Computed values

Task: estimate the r²SCAN result for Y4RhZn3 (P4/mmm).
Answer: reflectivity at 450 nm 44 %, reflectivity at 550 nm 45 %, reflectivity at 633 nm 52 % and reflectivity at 650 nm 54 %

Task: estimate the r²SCAN result for GaZn₃Sr (I4mm) (remark: metallic, and in good metals electrons carry most of the heat).
Answer: Pugh's ductility index (B/G) 1.89, longitudinal wave speed cL 4.13 km s⁻¹, speed of sound (transverse waves) 2.30 km s⁻¹, mean acoustic wave velocity 2.56 km s⁻¹, θ_Debye 281 K and minimum phonon thermal conductivity 0.66 W m-1 K-1

Task: estimate the r²SCAN result for PtTmSi (Pnma).
Answer: mean Tm Bader volume 14.2 Å3, mean Pt Bader volume 24.4 Å3 and mean Si Bader volume 15.2 Å3

Q: What does r²SCAN+rVV10 give for NpInNa₂Cl₈ (P1̄)?
A: The electron DOS effective mass is 0.48 mₑ, the Nc at room temperature is 8.4e+18 per cm³, the energy separation to the next conduction band of the same spin is 0.61 eV, the energy separation to the opposite-spin conduction band minimum is 0.13 eV, the valence-band hole effective mass is 38 mₑ and the effective hole mass for density of states calculations is 10 mₑ.

Q: What does r²SCAN give for Zn₃BaAs₃ (Pm3̄n)?
A: The EFG asymmetry parameter η at the As site is 0.00, the abs(CQ) for As is 79.3 MHz and the maximum arsenic nuclear quadrupole resonance (NQR) frequency is 39.6 MHz.

Task: estimate the r²SCAN result for Ir₃Y₃Si (C2/m).
Answer: interband part of Im ε(ω) at a photon energy of 3 eV 15 and interband part of Im ε(ω) at a photon energy of 5 eV 7.3

Q: What does r²SCAN give for GdYCu2O2Te2 (P4mm)?
A: The maximum sphere-projected spin moment is 6.85 Bohr magnetons.

Q: What does r²SCAN give for IrMg₃Si₃ (C2/m)?
A: The CIELAB lightness L* is 75, the a* is 0.00, the b* is -2 and the metric chroma C*ab is 2.

Task: estimate the r²SCAN result for VBeLa₃S₇ (P6₃).
Answer: abs(CQ) for Be 0.046 MHz, maximum beryllium nuclear quadrupole resonance (NQR) frequency 0.023 MHz, principal EFG component Vzz at the V site 3.10 ×10²¹ V/m², EFG asymmetry parameter η at the V site 0.72, abs(CQ) for V 3.90 MHz and maximum vanadium nuclear quadrupole resonance (NQR) frequency 0.789 MHz

Task: estimate the r²SCAN result for NbSc₂LiN₄ (Fmm2).
Answer: formation energy per atom -1.66 eV/atom

Q: What does r²SCAN give for TiBa₂O₄ (I4/mmm)?
A: The electron effective mass in the ab plane is 0.49 mₑ.

Task: estimate the r²SCAN shifted to the HSE06 gap result for Ca₈P₅H (I4̄).
Answer: RI at 589 nm (polarization ⊥ c) 3.06 and refractive index n in the crystallographic c direction at λ = 589 nm 3.14